First-principles data

HSE06 run on InAlP2 (P-4m2), Gd on In's site finished: nearest-neighbour Gd–P distance, charge state 0 = 2.67 Å, displacement of Gd from the lattice site in charge state 0 = 0.02 Å